Calculated properties

Formula, System, Method, Result
Si-terminated CoSi₂(111) surface with one Si atom at 4.5 Å depth replaced by In, -, rev-vdW-DF2, height of In above the clean surface's top atoms -4.46 Å; displacement of In from the lattice site 0.08 Å; distance from In to the nearest Co 2.47 Å; distance from In to the nearest Si 2.75 Å; Bader charge of In 0.48 e; largest displacement of a host atom 0.26 Å
indium substituting for a single silicon atom 3.1 Å beneath the nickel-terminated (100) surface of delta-Ni₂Si, indices refer to a cell with b < a < c, rev-vdW-DF2, height of In above the clean surface's top atoms -3.05 Å; displacement of In from the lattice site 0.04 Å; distance from In to the nearest Ni 2.47 Å; Bader charge of In 0.43 e; largest displacement of a host atom 0.26 Å
"In_Rh in RhAl(110) (Al/Rh-terminated, site depth 0.2 Å)", In shifts off the site during geometry optimization, rev-vdW-DF2, height of In above the clean surface's top atoms 0.82 Å; displacement of In from the lattice site 1.01 Å; distance from In to the nearest Al 2.85 Å; distance from In to the nearest Rh 2.99 Å; Bader charge of In -0.01 e; largest displacement of a host atom 0.17 Å